DFT results

DFT-PBE predicts that Si2GeO6 (C2) ((010) plane strained biaxially by -0.8%) has a lowest optical phonon at the zone centre (negative if imaginary) of 117.2 cm⁻¹.

DFT-PBE predicts that MgCdSSe (P3m1) ((10-10) plane strained biaxially by -1.6%) has a lowest optical phonon at the zone centre (negative if imaginary) of 55.23 cm⁻¹, a mean electronic relative permittivity of 5.449 and a long-wavelength refractive index (mean over directions) of 2.334.

PET-OMat-S (machine-learned potential) gives Ag3Cu3Al2 (R-3m) a lowest optical phonon at the zone centre (negative if imaginary) of 52.41 cm⁻¹.

PET-OMat-S (machine-learned potential) predicts that NaLiW2O4 (C2/m) has a lowest optical phonon at the zone centre (negative if imaginary) of 66.04 cm⁻¹.

WC predicts that α-lithium oxide ((110) plane strained biaxially by +1.2%) has a lowest optical phonon at the zone centre (negative if imaginary) of 413.7 cm⁻¹.

PET-OMat-S (machine-learned potential) gives Sr2ZnWO6 (strontium zinc tungstate) (Fm-3m) a lowest optical phonon at the zone centre (negative if imaginary) of -139.7 cm⁻¹.

DFT-PBE gives 2H-aluminum nitride a lowest optical phonon at the zone centre (negative if imaginary) of 237.2 cm⁻¹.

GFN1-xTB (tight binding) gives a 2D slab of ZrS2 (zirconium disulfide) (uniaxial strain εyy = +2.4%, y in-plane and ⊥ shortest lattice vector) a lowest optical phonon at the zone centre (negative if imaginary) of 147.9 cm⁻¹.

AM05 predicts that SrB6 (strontium hexaboride) (Pm-3m) (-2.4% strain applied along the [110] axis) has a lowest optical phonon at the zone centre (negative if imaginary) of 138.6 cm⁻¹.

DFT-PBEsol gives HfO2 (P42/nmc) (at 12 GPa) a lowest optical phonon at the zone centre (negative if imaginary) of 117.3 cm⁻¹ and a mean electronic relative permittivity of 5.189. Experiment gives HfO2 (phase not stated) at ambient pressure an electronic permittivity of 4 (from refractive index squared).

PET-MAD-S 1.6 (machine-learned potential) gives SiO2 (P6422) (+0.8% biaxial strain in the (0001) plane) a lowest optical phonon at the zone centre (negative if imaginary) of -67.16 cm⁻¹.

DFT-PBEsol predicts that LaSc2S4Cl (P4/mmm) has a lowest optical phonon at the zone centre (negative if imaginary) of 41.82 cm⁻¹.

DFT-PBEsol gives Cs2GeCl6 (cesium hexachlorogermanate) (Fm-3m) (-2.25% equibiaxial strain in (001), other strain components zero) a lowest optical phonon at the zone centre (negative if imaginary) of 54.30 cm⁻¹, a mean electronic relative permittivity of 3.124 and a long-wavelength refractive index (mean over directions) of 1.768. In experiments on unstrained Cs2GeCl6 (I1_1, Fm-3m), the refractive index is 1.68 (at 589 nm).

SevenNet-0 (machine-learned potential) gives La2GeSiO7 (Cm) a lowest optical phonon at the zone centre (negative if imaginary) of 59.47 cm⁻¹.

MACE-MPA-0 (machine-learned potential) gives Ba2SrRu3O9 (P4/mmm) a lowest optical phonon at the zone centre (negative if imaginary) of 67.73 cm⁻¹.

DFT-PBEsol gives Li2PNO2 (Cmc21) ((010) plane strained biaxially by +1%) a lowest optical phonon at the zone centre (negative if imaginary) of 193.2 cm⁻¹, a mean electronic relative permittivity of 3.017 and a long-wavelength refractive index (mean over directions) of 1.737.